We ran a mean-field microkinetic model on RPBE//rev-vdW-DF2 (worse than guessing on published processes) on thermal ALD of Rh on Rh(111) from Rh(acac)(CO)2, then CH3CH2I, then H2 (doses: 10 Pa for 2 s then 100 Pa for 10 s then 100 Pa for 10 s, with 5 s purges, acac: acetylacetonate) (remark: this model missed its lab check; the model has no sink for the precursor's carbon, so any that stays limits growth; saturation is unsure, as dense layers rebuild the surface; self-limited growth, with solid C favoured) and found that its net growth per cycle of rhodium at a deposition temperature of 200 °C is 0.22 atoms/nm², its net growth per cycle of rhodium at a deposition temperature of 300 °C is 0.56 atoms/nm² and its net growth per cycle of rhodium at a deposition temperature of 400 °C is 0.67 atoms/nm².